compound; symmetry; functional; remark; calculated band gap [eV]; measured
Ag8GeS6; Pmn2_1; HSE06 hybrid DFT; -; 1.2; Ag8GeS6 (Pna21): band gap = 1.4 eV (single crystal)
AuLi2NaO2; Pnnm; r2SCAN meta-GGA; -; 2.8; -
IrAg2KCl6; R-3; HSE06 hybrid DFT; -; 3.7; -
Sr2MnB2O6; C2/m; HSE06 hybrid DFT; -; 4.8; -
SrTlLiO3; P2_1/m; HSE06 hybrid DFT; -; 2.5; -
Ca2MnO4; I4/mmm; HSE06 hybrid DFT; -; 2.6; -
Ta2NpN5; Cmcm; HSE06 hybrid DFT; -; 1.9; -
C6H16In2N2Se5; C2/c; HSE06 hybrid DFT; -; 2.8; -
VRa2S4; P2_1/m; HSE06 hybrid DFT; -; 1.9; -
C8H10O4; P-1; HSE06 hybrid DFT; -; 3.3; -
rhombohedral AlBiO3; R3c; GW (G0W0@r2SCAN); -; 4.4; -
CoLiRbBr4; P2_1/m; HSE06 hybrid DFT; -; 3.9; -
TiNdLiO4; P4/nmm; GW (G0W0@r2SCAN); 4f levels left out; 4.5; -
Be2RbF5; C2; HSE06 hybrid DFT; -; 9.6; -
ZnMgGe2O6; C2/c; GW (G0W0@r2SCAN); -; 5.3; -
Ge2ON2; Cc; HSE06 hybrid DFT; -; 4.1; -
Co6ZrGe6; P6/mmm; r2SCAN meta-GGA; -; 0.0; -
CsFeC2O6; R-3; HSE06 hybrid DFT; -; 3.5; -
RhCuRb2F6; Fm-3m; HSE06 hybrid DFT; -; 1.6; -
MgSc2Se3; Immm; HSE06 hybrid DFT; -; 0.0; -
PuURb2Se4; P2/m; r2SCAN+rVV10; -; 0.0; -
FeAgCsCl6; C2; HSE06 hybrid DFT; -; 1.6; -
SnCsSbF6; P3; r2SCAN meta-GGA; -; 4.6; -
MnTlKBr4; P2_1/m; r2SCAN+U+rVV10; -; 4.1; -